When tetragonal BaCoS<sub>2</sub> is calculated with PET-OMat-S (machine-learned potential), the formation energy from the elements is -1.1 eV atom⁻¹.

We ran PET-MAD-S 1.6 (machine-learned potential) on hexagonal NbS (niobium monosulfide) in P6<sub>3</sub>/mmc, #194 (wurtzite input cell) and found that its formation energy from the elements is -0.7 eV atom⁻¹.

We ran vdW-DF3-opt2 on cubic Ba-Au-In compound Ba<sub>2</sub>Au<sub>6</sub>In in Fm-3m, #225 (remark: doubtful: it includes the strain energy of another functional's geometry) and found that its formation energy from the elements is -0.6 eV atom⁻¹.

When monoclinic Zr<sub>4</sub>HfAlN<sub>6</sub> (zirconium hafnium aluminum nitride) in C2/m, #12 is calculated with GGA-PBEsol, the formation energy from the elements is -1.4 eV atom⁻¹.

We ran HSE06+D3(BJ) on Pt3TeSSe4 in P3m1 (remark: doubtful: it includes the strain energy of another functional's geometry) and found that its formation energy from the elements is -0.4 eV atom⁻¹.

We ran r²SCAN on ZrTa2Ti3Sn3 in Amm2 and found that its formation energy from the elements is -0.2 eV atom⁻¹.

When trigonal S<sub>6</sub>SeTeZr<sub>4</sub> in P3m1, #156 is calculated with r2SCAN+rVV10, the formation energy from the elements is -1.7 eV atom⁻¹.

We ran GGA-PBEsol on cubic Ga-Sn-Bi compound GaSnBi<sub>2</sub> in Fm-3m, #225 and found that its formation energy from the elements is 0.1 eV atom⁻¹.

We ran LDA on tetragonal AlAuSe<sub>4</sub>Si in I-4, #82 and found that its formation energy from the elements is -0.4 eV atom⁻¹.

We ran MACE-MPA-0 (machine-learned potential) on HfZrGeO6 in P3m1 and found that its formation energy from the elements is -2.8 eV atom⁻¹.

We ran r²SCAN on orthorhombic Sc<sub>3</sub>BiO<sub>7</sub> (scandium bismuth oxide) in Cmcm, #63 and found that its formation energy from the elements is -2.8 eV atom⁻¹.

When Cs2CuIrCl6 in Fm-3m is calculated with HSE, the formation energy from the elements is -1.2 eV atom⁻¹.

We ran GGA-PBEsol on B1 aluminum antimonide and found that its formation energy from the elements is 0.0 eV atom⁻¹. As measured, AlSb (F-43m) has a formation enthalpy of -50.2 kJ/mol, or -0.26 eV/atom.

We ran GGA-PBEsol on monoclinic Mo<sub>2</sub>GaC (molybdenum gallium carbide) in C2/m, #12 and found that its formation energy from the elements is -0.1 eV atom⁻¹.

When rhombohedral CrNbTaTiW<sub>4</sub> in R-3m, #166 (R-3m ordered phase, 100% dissimilar pairs) is calculated with r²SCAN, the formation energy from the elements is 0.1 eV atom⁻¹.

We ran r2SCAN+rVV10 on VPb2 in P6222 (remark: not the ground state) and found that its formation energy from the elements is 0.4 eV atom⁻¹.